DFT results

| crystal | space group | system | method | remark | result |
|---|---|---|---|---|---|
| NbWMoSi6 | Fmm2, #42 | (001)-plane biaxial strain: +1.2% | DFT-r2SCAN | - | average DOS within approximately ±0.2 eV of the Fermi level 0.278 states/eV per atom; strain energy per atom 6.507 meV/atom; average in-plane stress (tensile positive) 6.179 GPa |
| ZrW2Mo | P2/m, #10 | external pressure of 20 GPa | DFT-PBE | - | average DOS within approximately ±0.2 eV of the Fermi level 0.674 states/eV per atom; average band velocity magnitude at EF 5.624 10⁵ m/s |
| PdNiSi2 | P4mm, #99 | - | DFT-r2SCAN | - | average DOS within approximately ±0.2 eV of the Fermi level 0.263 states/eV per atom; average band velocity magnitude at EF 6.658 10⁵ m/s |
| ordered Ni2In1.5Al1.5 | P2/m, #10 | - | DFT-PBE | - | average DOS within approximately ±0.2 eV of the Fermi level 0.316 states/eV per atom |
| Ti3MoSi4 | Pm | +3% uniaxial strain along [010] | DFT-PBEsol | - | average DOS within approximately ±0.2 eV of the Fermi level 0.703 states/eV per atom |
| Mg4VN4 | P-43m, #215 | (110)-plane biaxial strain: +1.2% | optB88-vdW | - | average DOS within approximately ±0.2 eV of the Fermi level 0.323 states/eV per atom; near-EF spin polarization 99.97 %; largest local spin magnetic moment μ_spin 1.010 μB |
| HfWMo2N4 | C2/m, #12 | (001)-plane biaxial strain: +1% | DFT-PBE | - | average DOS within approximately ±0.2 eV of the Fermi level 0.372 states/eV per atom; strain energy per atom 4.431 meV/atom; average in-plane stress (tensile positive) 6.856 GPa |
| MoCrNi2 | P4/mmm | -1.2% biaxial strain in the (001) plane | DFT-PBE | doubtful: the k-mesh, or the interpolation on it, may be too coarse | average DOS within approximately ±0.2 eV of the Fermi level 1.169 states/eV per atom |